First-principles data

PBEsol on r2SCAN+rVV10 geometries predicts that perovskite BaZrO3 with 1 Zr replaced by Ce in a supercell of 8 formula units (fully relaxed, R-3, pseudocubic setting, a ≤ b ≤ c) (remark: not checked against measurements) has an a-axis Born effective charge averaged over the Ce atoms of 5.63 e, an average Ce Born charge Z* parallel to b of 5.63 e, a ⟨Z*cc⟩ of Ce of 5.63 e, an a-axis Born effective charge averaged over the O atoms of -2.93 e, an average O Born charge Z* parallel to b of -2.93 e and a ⟨Z*cc⟩ of O of -2.93 e.